| Formula | Symmetry | Case | Theory | DOS within ~0.4 eV of EF [states/eV per atom] |
|---|---|---|---|---|
| A15 Nb₃Pt | - | - | rev-vdW-DF2 | 1.111 |
| Hf₂AgZn₂ | P4/mbm, tetragonal | point defect v_Ag×, 30-atom supercell | r2SCAN+SOC | 0.591 |
| Zr2CuAl5 | Pbam | - | MS-PBEl | 0.263 |
| ScRh2NiB | P4/mmm | neutral Ni vacancy, 30-atom cell | r²SCAN | 0.205 |